We ran r²SCAN on Nb3AsS3 [P63/m] and found that its modulus of rigidity is 55.7 GPa, its modulus of elasticity in tension is 139 GPa, its Poisson coefficient is 0.25, its density is 5.26 g cm⁻³, its bulk modulus is 91.1 GPa and its elastic anisotropy index Aᵁ is 0.27.
We ran r²SCAN+rVV10 on C10H11Cl4GaN2 [Cmc21] and found that its main component Vzz of the EFG tensor at Ga is 0.76 ×10²¹ V/m², its EFG asymmetry parameter η at the Ga site is 0.04, its Ga quadrupolar coupling constant CQ (absolute value) is 3.16 MHz and its highest Ga NQR frequency is 1.58 MHz.
We ran r²SCAN+rVV10 on KCrSnSe4 [Pm] and found that its ΔEf is -0.87 eV per atom.
When Rb2AgAlH6 [I4/mmm] is calculated with r²SCAN, the ab-plane effective electron mass is 1.6 m_0 and the me* along c is 1.8 m_0.